First-principles data

DFT-r2SCAN predicts that La2RhZn (P2_1/m) has a V/N of 26 Å³ per atom.
DFT-r2SCAN gives Cu2F12Sr3 (Ia-3d) (remark: the magnetic order is undecided) a max. atomic moment of 1.21 Bohr magnetons, a net magnetization of 0.00 T and an energy advantage of parallel spin alignment over the best alternative arrangement of -1 meV per magnetic atom.
DFT-r2SCAN predicts that Fe9MoSb3 (Ama2) has a V/N of 16 Å³ per atom.
DFT-r2SCAN predicts that GeW3 (P4/nmm) has a ρ of 16.68 g/cm^3, an energy relative to the most stable decomposition products of 55 meV atom⁻¹, an energy of cohesion of 6.89 eV per atom and a N(E_F) of 0.20 per eV per atom.
DFT-r2SCAN gives KTlBa5Nb8O26 (Cm) a bulk modulus of 62 GPa.
DFT-r2SCAN predicts that ordered ZnGeAs0.5P1.5 (C2) has a magnetic moment per atom of 0.0 μ_B/atom.
r2SCAN+rVV10 gives BiO5Re (P-1) a G-modulus of 14 GPa and an elastic modulus (E) of 37 GPa.
HSEsol gives F12H12KN3Sn4 (P1) a V/N of 13 Å³ per atom.
DFT-r2SCAN gives a (10-11) slab of Fe6Ge6Mg (P6/mmm) a surface energy of 1.4 J/m^2.
DFT-PBEsol gives Al2LiTa (P4/mmm) a G-modulus of 63 GPa and an elastic modulus (E) of 153 GPa.
DFT-r2SCAN gives FKNaO4SrTa (P2_1/c) an enthalpy of formation of -2.9 eV per atom.
r2SCAN0 gives F48KPd7TaZn7 (P1) a ρ of 4.83 g/cm^3 and an energy relative to the most stable decomposition products of 27 meV atom⁻¹.